We ran rev-vdW-DF2 on H2 dissociation (H2* → 2 H*) on Ir(111) with 2.5 preadsorbed Cp ligands per nm² (in-plane cell area 1.61 nm²) (remark: this method missed its lab check on clean surfaces' barriers; the saddle is mainly another motion than the bond's breaking) and found that its activation barrier from the adsorbed reactant is 0.21 eV, its reverse activation barrier from the separately adsorbed products is 1.03 eV and its energy of the transition state relative to the gas-phase reactant is 0.10 eV.